Compound & Case & Method & Result \\
\hline
isolated neutral Sn–Lu atom pair & lowest electronic state found, positive when Lu carries the partial positive charge & scalar-relativistic r2SCAN & dipole moment function μ(R) at R = 0.9 Å 5.03 D; dipole moment function μ(R) at R = 1 Å 4.93 D; dipole moment function μ(R) at R = 1.1 Å 6.72 D; dipole moment function μ(R) at R = 1.2 Å 6.69 D; dipole moment function μ(R) at R = 1.3 Å 3.81 D; dipole moment function μ(R) at R = 1.4 Å 3.67 D \\
gaseous SiF3(OSiH3) & name: trifluoro(siloxy)silane & ωB97M-V without VV10//ωB97X-D3(BJ) & dipole moment 1.99 D \\
gaseous La(iPrCp)2 & name: bis(isopropylcyclopentadienyl)lanthanum & ωB97M-V without VV10//ωB97X-D3(BJ) & dipole moment 2.09 D \\
isolated neutral S–Rb atom pair & lowest electronic state found, positive when Rb carries the partial positive charge & scalar-relativistic r2SCAN & dipole moment function μ(R) at R = 1.1 Å 0.27 D; dipole moment function μ(R) at R = 1.2 Å 0.64 D; dipole moment function μ(R) at R = 1.3 Å 0.85 D; dipole moment function μ(R) at R = 1.4 Å 0.84 D; dipole moment function μ(R) at R = 1.5 Å -0.19 D; dipole moment function μ(R) at R = 1.6 Å 0.15 D \\
gaseous Mo(CO)2(CNMe) & name: dicarbonyl(methyl isocyanide)molybdenum & ωB97M-V without VV10//ωB97X-D3(BJ) & dipole moment 5.61 D \\
gaseous Ti(nPr)4 & - & PBE0-D3(BJ) & dipole moment 0.17 D; orbital energy of the HOMO -6.83 eV; calculated HOMO–LUMO gap 5.70 eV; zero-point vibrational energy 964.9 kJ/mol; standard molar entropy S°_m(298 K) 634 J/(mol K); harmonic frequency of the strongest IR band 3115 cm^-1 \\
gaseous Mo(CO)5(NCMe) & NCMe: acetonitrile & PBE0-D3(BJ) & dipole moment 8.12 D; orbital energy of the HOMO -6.18 eV; calculated HOMO–LUMO gap 4.69 eV; zero-point vibrational energy 232.9 kJ/mol; standard molar entropy S°_m(298 K) 530 J/(mol K); harmonic frequency of the strongest IR band 2063 cm^-1 \\
gaseous Hf(N(CH3)2)3Cl & - & ωB97X-D3(BJ) & dipole moment 3.08 D \\
gaseous Hf2(C6H18N4Si)2(NMe2)4 (C6H18N4Si has SMILES CN(C)[Si]([N-2])(N(C)C)N(C)C) & from the crystal with space group P21/c, 2 formula units per primitive cell & rev-vdW-DF2 & dipole moment 0.00 D; lowest harmonic vibrational wavenumber 14 cm^-1; average Hf-N bond distance 2.163 Å; mean bridged Hf-Hf distance 3.182 Å \\
gaseous Ti(NEt2)(OMe)3 & - & PBE0-D3(BJ) & dipole moment 0.69 D; orbital energy of the HOMO -6.17 eV; calculated HOMO–LUMO gap 5.63 eV; zero-point vibrational energy 691.3 kJ/mol; standard molar entropy S°_m(298 K) 606 J/(mol K); harmonic frequency of the strongest IR band 1193 cm^-1 \\
gaseous AsOCl & name: chlorooxoarsenic & ωB97M-V without VV10//ωB97X-D3(BJ) & dipole moment 2.86 D \\
gaseous Sn(SiH3)Cl3 & - & ωB97X-D3(BJ) & dipole moment 3.99 D \\
gaseous ZnMe(NHMe) & name: methyl(methylamido)zinc & ωB97M-V without VV10//ωB97X-D3(BJ) & dipole moment 0.21 D \\
gaseous GeH3(tBu) & name: (tert-butyl)germane & ωB97M-V without VV10//ωB97X-D3(BJ) & dipole moment 0.81 D \\
gaseous SnCl3(NSi2H6) & name: trichloro(disilylamido)tin & ωB97M-V without VV10//ωB97X-D3(BJ) & dipole moment 1.53 D \\
isolated neutral Ti–Xe atom pair & lowest electronic state found, positive when Xe carries the partial positive charge & scalar-relativistic r2SCAN & dipole moment function μ(R) at R = 2 Å 0.76 D; dipole moment function μ(R) at R = 2.2 Å 1.48 D; dipole moment function μ(R) at R = 2.4 Å 1.92 D; dipole moment function μ(R) at R = 2.6 Å 2.04 D; dipole moment function μ(R) at R = 2.8 Å 1.94 D; dipole moment function μ(R) at R = 3 Å 1.68 D \\